First-principles data

At the r2SCAN level, a Sc_Yb center in C15 YbIr2 (substituted fraction x = 1/8) shows a D(E) averaged from about 0.4 eV below to about 0.4 eV above EF of 0.709 states/eV per atom.
According to r2SCAN, Ta4AlS8 (F-43m) has a D(E) averaged from about 0.4 eV below to about 0.4 eV above EF of 0.440 states/eV per atom.
At the HSEsol level, PtSi2 (Fm-3m) shows a D(E) averaged from about 0.4 eV below to about 0.4 eV above EF of 0.225 states/eV per atom.
At the r2SCAN level, a Cd_Al center in Sr3Al2Si2 (C2/m) (substituted fraction x = 1/10) shows a D(E) averaged from about 0.4 eV below to about 0.4 eV above EF of 0.290 states/eV per atom.
According to r2SCAN, Na2Li2PtO4 (Cm) (remark: doubtful: a missing or small moment may come from starting with too little spin, or none) has a D(E) averaged from about 0.4 eV below to about 0.4 eV above EF of 0.717 states/eV per atom.
According to BLYP, a neutral H_i center in Y8As3PS3 (R-3m) (supercell of 30 atoms) has a D(E) averaged from about 0.4 eV below to about 0.4 eV above EF of 0.381 states/eV per atom.
According to SCAN+rVV10, a neutral V_Pt center (site 2 of 4) in Pt9Pd2Au (P4/mmm) (supercell of 24 atoms) has a D(E) averaged from about 0.4 eV below to about 0.4 eV above EF of 1.280 states/eV per atom.
According to LDA, Ge substituting for In (next to 6 Cu and 6 In) in CuIn (C2/m) (1 in 15) has a D(E) averaged from about 0.4 eV below to about 0.4 eV above EF of 0.261 states/eV per atom.
According to HSE06, a neutral Sn_i center in Sn3Ge4 (P-1) (supercell of 28 atoms) has a D(E) averaged from about 0.4 eV below to about 0.4 eV above EF of 0.073 states/eV per atom.
At the LDA level, a neutral V_Ti center (8-fold site) in Ti3Mo2Ni (P4/mmm) (supercell of 24 atoms) shows a D(E) averaged from about 0.4 eV below to about 0.4 eV above EF of 1.166 states/eV per atom.
At the r2SCAN level, Sc6As2SeS3 (C2) shows a D(E) averaged from about 0.4 eV below to about 0.4 eV above EF of 0.443 states/eV per atom, a Voigt–Reuss–Hill shear modulus of 59.90 GPa, a modulus of elasticity (Hill average) of 148.7 GPa, a mixing energy relative to Sc3AsSe2 and Sc3AsS2 in the Immm structure of 1.946 meV atom⁻¹, a polycrystalline Poisson's ratio ν (Hill average) of 0.241 and a longitudinal sound velocity vl (polycrystalline) of 6.385 km/s.
According to PBEsol, a neutral V_Mg center (8-fold site) in Sr2Mg6Zn3 (P31m) (supercell of 33 atoms) has a D(E) averaged from about 0.4 eV below to about 0.4 eV above EF of 0.614 states/eV per atom.
At the r2SCAN level, SnGe2 (C2/m) shows a D(E) averaged from about 0.4 eV below to about 0.4 eV above EF of 0.056 states/eV per atom.
At the PBEsol level, a neutral Se_Ga center in Y4GaTeSe2 (P2/m) (supercell of 32 atoms) shows a D(E) averaged from about 0.4 eV below to about 0.4 eV above EF of 0.397 states/eV per atom.
According to HSE06, a neutral Mg_Zn center in Mg5AuZn2 (Fmmm) (supercell of 32 atoms) has a D(E) averaged from about 0.4 eV below to about 0.4 eV above EF of 0.276 states/eV per atom.
According to r2SCAN, a neutral Hf vacancy in HfZr2CrN4 (I-4m2) (32-atom cell) has a D(E) averaged from about 0.4 eV below to about 0.4 eV above EF of 0.302 states/eV per atom, an electron spin polarization in an energy window around EF of 24.32 % and a largest local spin magnetic moment μ_spin of 2.878 Bohr magnetons.
At the HSE06 level, Sr4ZnIn (P4/mmm) shows a D(E) averaged from about 0.4 eV below to about 0.4 eV above EF of 0.666 states/eV per atom.
At the AM05 level, a neutral N interstitial in Cu4Te2S (P21/m) (28-atom cell) shows a D(E) averaged from about 0.4 eV below to about 0.4 eV above EF of 0.475 states/eV per atom.
According to HISS, ZrNbFe2P2 (Pmn21) has a D(E) averaged from about 0.4 eV below to about 0.4 eV above EF of 0.353 states/eV per atom and a mixing energy relative to ZrFeP and NbFeP in the Pnma structure of 9.005 meV atom⁻¹.
According to PBEsol, Ti6Cr2C3N5 (P1) has a D(E) averaged from about 0.4 eV below to about 0.4 eV above EF of 0.357 states/eV per atom, an electron spin polarization in an energy window around EF of -1.02 % and a largest local spin magnetic moment μ_spin of 1.681 Bohr magnetons.
According to LDA, ordered Sc2Al0.5In0.5Se (P2/m) has a D(E) averaged from about 0.4 eV below to about 0.4 eV above EF of 0.483 states/eV per atom.
At the HSE06+D3(BJ) level, Pt3GaO8 (R-3m) shows a D(E) averaged from about 0.4 eV below to about 0.4 eV above EF of 0.421 states/eV per atom.
At the r²SCAN-L level, Co substituting for Si in Hf3Si2 (P4/mbm) (1 in 12) shows a D(E) averaged from about 0.4 eV below to about 0.4 eV above EF of 0.711 states/eV per atom.
According to r2SCAN, a Zn_Cu center in TiPt2Cu (P4/mmm) (substituted fraction x = 1/8) has a D(E) averaged from about 0.4 eV below to about 0.4 eV above EF of 0.431 states/eV per atom.